First-principles data

Task: estimate the HSE06 on r²SCAN geometries result for a Zn atom (bonded to 4 O; 3.81 Å from the defect) at an O vacancy holding one H (charge +1; as H on metal; the missing O was bonded to 3 Zn; nearest metals Zn at 1.7 Å, Zn at 1.8 Å, Zn at 2.7 Å, Zn at 2.9 Å and Zn at 3.2 Å) in a-InZnO (In:Zn = 1:2) (remark: such values missed their lab check; a learned potential made the glass; the sign means little, as η is near 1).
Answer: ⁶⁷Zn NQCC (C_Q) -15.5 MHz

Q: What does HSE06 on r²SCAN geometries give for a Zn atom (neighbours O at 1.97, 1.98 and 1.99 Å; H at 1.68 Å; nearest metal Ga at 2.89 Å; 1.68 Å from the defect) at interstitial H (charge -1; as H on metal; nearest metals Zn at 1.7 Å, Zn at 1.7 Å, Ga at 2.6 Å, Ga at 3.0 Å and Zn at 3.6 Å) in amorphous indium gallium zinc oxide with an atomic ratio of In:Ga:Zn = 1:3:2 (remark: such values missed their lab check; a learned potential made the glass; usually not the lowest form at this charge)?
A: The ⁶⁷Zn NQCC (C_Q) is 20.4 MHz and the asymmetry η_Q of the quadrupole coupling tensor is 0.51.

Task: estimate the HSE06 on r²SCAN geometries result for a Zn atom (bonded to 4 O at 1.89 to 2.05 Å) in a-GaZnO (Ga:Zn = 1:2) (quenched, defect-free, sample ID 5) (remark: such values missed their lab check; a learned potential made the glass).
Answer: ⁶⁷Zn NQCC (C_Q) -22.9 MHz

Task: estimate the HSE06 on r²SCAN geometries result for a Zn atom (bonded to 4 O; 2.45 Å from the defect) at interstitial H (charge +1; as a hydroxyl; nearest metals Zn at 2.5 Å, Zn at 2.5 Å, Zn at 2.5 Å, In at 2.7 Å and In at 2.8 Å) in a-InZnO (In:Zn = 1:1) (remark: such values missed their lab check; a learned potential made the glass; includes a lasting rearrangement of the glass).
Answer: ⁶⁷Zn NQCC (C_Q) -22.2 MHz

Task: estimate the HSE06 on r²SCAN geometries result for a Zn atom (bonded to 4 O; 3.98 Å from the defect) at an O vacancy (charge 0; the missing O was bonded to 2 Ga and 1 Zn; nearest metals Ga at 1.6 Å, Ga at 1.8 Å, Zn at 2.5 Å, Zn at 3.0 Å and Zn at 3.4 Å) in a-GaZnO (Ga:Zn = 1:5) (remark: such values missed their lab check; a learned potential made the glass; the sign means little, as η is near 1).
Answer: ⁶⁷Zn NQCC (C_Q) 7.9 MHz

Q: What does r²SCAN give for a Zn atom (bonded to 5 O; 3.33 Å from the defect) at an O vacancy (charge +2; the missing O was bonded to 1 In, 1 Ga and 2 Zn; nearest metals Zn at 2.1 Å, Zn at 2.3 Å, In at 2.4 Å, Ga at 2.4 Å and Zn at 3.3 Å) in amorphous indium gallium zinc oxide with an atomic ratio of In:Ga:Zn = 2:1:3 (remark: such values missed their lab check; a learned potential made the glass)?
A: The ⁶⁷Zn NQCC (C_Q) is -19.4 MHz and the asymmetry η_Q of the quadrupole coupling tensor is 0.74.

Task: estimate the r²SCAN result for a Zn atom (bonded to 4 O; 2.37 Å from the defect) at interstitial H (charge +1; as a hydroxyl; nearest metals Zn at 2.2 Å, Zn at 2.4 Å, Zn at 2.4 Å, Zn at 2.7 Å and In at 2.7 Å) in a-InZnO (In:Zn = 1:5) (remark: such values missed their lab check; a learned potential made the glass; includes a lasting rearrangement of the glass).
Answer: ⁶⁷Zn NQCC (C_Q) 16.0 MHz and asymmetry η_Q of the quadrupole coupling tensor 0.68

Task: estimate the r²SCAN result for a Zn atom (neighbours O at 1.90, 1.90 and 2.00 Å; H at 1.63 Å; nearest metal Zn at 2.82 Å; 1.63 Å from the defect) at interstitial H (charge -1; as H on metal; nearest metals Zn at 1.6 Å, Zn at 1.7 Å, Zn at 2.8 Å, Zn at 2.8 Å and Ga at 2.9 Å) in amorphous indium gallium zinc oxide with an atomic ratio of In:Ga:Zn = 1:3:6 (remark: such values missed their lab check; a learned potential made the glass; usually not the lowest form at this charge; includes a lasting rearrangement of the glass).
Answer: ⁶⁷Zn NQCC (C_Q) 8.3 MHz and asymmetry η_Q of the quadrupole coupling tensor 0.78

Task: estimate the HSE06 on r²SCAN geometries result for a Zn atom (bonded to 3 O and 1 H; to 4 O without the defect; 1.88 Å from the defect) at an O vacancy holding one H (charge -1; as H on metal; the missing O was bonded to 1 Ga and 2 Zn; nearest metals Ga at 1.7 Å, Zn at 2.0 Å, Zn at 2.3 Å, Zn at 2.8 Å and Ga at 3.6 Å) in a-GaZnO (Ga:Zn = 1:1) (remark: such values missed their lab check; a learned potential made the glass; it may ionize in a larger cell; metals trap two of the electrons).
Answer: ⁶⁷Zn NQCC (C_Q) -26.1 MHz

Q: What does r²SCAN give for a Zn atom (bonded to 4 O; 2.40 Å from the defect) at interstitial H (charge -1; as a hydroxyl; nearest metals Zn at 2.3 Å, Zn at 2.4 Å, Zn at 2.5 Å, In at 2.5 Å and Zn at 2.8 Å) in amorphous indium gallium zinc oxide with an atomic ratio of In:Ga:Zn = 5:1:6 (remark: such values missed their lab check; a learned potential made the glass; it may ionize in a larger cell; metals trap two of the electrons, and in HSE06 such forms are almost never as stable as charge +1)?
A: The ⁶⁷Zn NQCC (C_Q) is 16.0 MHz and the asymmetry η_Q of the quadrupole coupling tensor is 0.73.

Task: estimate the LAK on r²SCAN geometries result for a Zn atom (bonded to 4 O; 3.02 Å from the defect) at interstitial H (charge -1; as a hydroxyl; nearest metals In at 2.5 Å, Zn at 2.6 Å, In at 2.7 Å, In at 2.7 Å and Zn at 2.8 Å) in amorphous indium gallium zinc oxide with an atomic ratio of In:Ga:Zn = 1:2:1 (remark: such values missed their lab check; a learned potential made the glass; it may ionize in a larger cell; metals trap two of the electrons, and in HSE06 such forms are almost never as stable as charge +1; includes a lasting rearrangement of the glass).
Answer: ⁶⁷Zn NQCC (C_Q) -22.5 MHz

Q: What does HSE06 on r²SCAN geometries give for a Zn atom (neighbours O at 1.97, 2.00 and 2.09 Å; H at 1.67 Å; nearest metal Zn at 2.88 Å; 1.67 Å from the defect) at an O vacancy with one H 2.2 Å away (charge -1; as H on metal; the missing O was bonded to 1 In and 3 Zn; the metals nearest to the vacant site are Zn at 1.6 Å, In at 1.9 Å, Zn at 2.1 Å, Zn at 2.2 Å and Zn at 3.2 Å) in a-InZnO (In:Zn = 1:3) (remark: such values missed their lab check; a learned potential made the glass; the structure isn't a minimum in HSE06; it may ionize in a larger cell; metals trap two of the electrons, and in HSE06 such forms are almost never as stable as charge +1)?
A: The ⁶⁷Zn NQCC (C_Q) is 22.3 MHz and the asymmetry η_Q of the quadrupole coupling tensor is 0.76.

Q: What does LAK on r²SCAN geometries give for a Zn atom (with a share of the trapped electrons; neighbours O at 2.00, 2.11 and 2.12 Å; nearest metal Zn at 2.53 Å; 1.54 Å from the defect) at an O vacancy with one H 3.5 Å away (charge -1; as H on metal; the missing O was bonded to 3 In and 1 Zn; the metals nearest to the vacant site are Zn at 1.5 Å, Zn at 1.7 Å, Zn at 1.8 Å, Zn at 2.4 Å and Zn at 3.2 Å) in InGaZnO4 in the amorphous phase (remark: such values missed their lab check; a learned potential made the glass; metals trap two of the electrons, and in HSE06 such forms are almost never as stable as charge +1; includes a lasting rearrangement of the glass)?
A: The ⁶⁷Zn NQCC (C_Q) is -14.7 MHz and the asymmetry η_Q of the quadrupole coupling tensor is 0.54.

Q: What does LAK on r²SCAN geometries give for a Zn atom (bonded to 4 O; 3.16 Å from the defect) at an O vacancy holding one H (charge +1; as H on metal; the missing O was bonded to 1 Ga and 3 Zn; nearest metals Zn at 1.8 Å, Zn at 1.8 Å, Zn at 2.2 Å, Ga at 2.7 Å and Zn at 3.3 Å) in amorphous indium gallium zinc oxide with an atomic ratio of In:Ga:Zn = 1:1:2 (remark: such values missed their lab check; a learned potential made the glass)?
A: The ⁶⁷Zn NQCC (C_Q) is 21.8 MHz.

Task: estimate the r²SCAN result for a Zn atom (bonded to 4 O at 1.92 to 2.13 Å) in a-GaZnO (Ga:Zn = 5:1) (quenched, defect-free, sample ID 6) (remark: such values missed their lab check; a learned potential made the glass).
Answer: ⁶⁷Zn NQCC (C_Q) 23.4 MHz and asymmetry η_Q of the quadrupole coupling tensor 0.74

Q: What does r²SCAN give for a Zn atom (bonded to 4 O at 1.92 to 2.05 Å) in a-GaZnO (Ga:Zn = 2:1) (quenched, defect-free, sample ID 4) (remark: such values missed their lab check; a learned potential made the glass)?
A: The ⁶⁷Zn NQCC (C_Q) is -10.4 MHz and the asymmetry η_Q of the quadrupole coupling tensor is 0.69.

Q: What does HSE06 on r²SCAN geometries give for a Zn atom (bonded to 5 O; 3.43 Å from the defect) at an O vacancy holding one H (charge -1; as H on metal; the missing O was bonded to 1 Ga and 3 Zn; nearest metals Zn at 1.7 Å, Ga at 2.1 Å, Zn at 2.5 Å, Zn at 2.8 Å and In at 2.8 Å) in amorphous In-Ga-Zn oxide (In:Ga:Zn = 2:1:2) (remark: such values missed their lab check; a learned potential made the glass; it may ionize in a larger cell; metals trap two of the electrons, and in HSE06 such forms are almost never as stable as charge +1)?
A: The ⁶⁷Zn NQCC (C_Q) is 9.9 MHz.

Q: What does HSE06 on r²SCAN geometries give for a Zn atom (bonded to 5 O at 2.03 to 2.14 Å) in amorphous In-Ga-Zn oxide (In:Ga:Zn = 2:3:1) (defect-free, quenched sample 7) (remark: such values missed their lab check; a learned potential made the glass)?
A: The ⁶⁷Zn NQCC (C_Q) is 9.6 MHz.